According to HSE06@PBE, cubic Al$_3$InP$_4$ in P$\bar{4}$3m, #215 has a theoretical bandgap energy of 2.44 eV.

According to HSE, rhombohedral PbCdSeTe in R3m, #160 has a theoretical bandgap energy of 0.58 eV.

According to PBE+D3(BJ), trigonal Sn$_3$Ge(11$\bar{2}$0) in P3m1, #156 (H-passivated thin film, t = 4.5 Å) has a surface energy γ relative to the bulk crystal and gas-phase H$_2$ of 0.537 J m⁻².

When the (110) surface of ZnTe (F-43m) is measured, the surface energy is 0.56 J/m² ((110) face, fracture energy, fracture experiments). According to GGA-PBEsol, the (110) surface of ZnTe in F-43m (4.4 Å film) (remark: doubtful: it includes the strain energy of another functional's geometry) has an E$_{surf}$ of 0.28 J m⁻².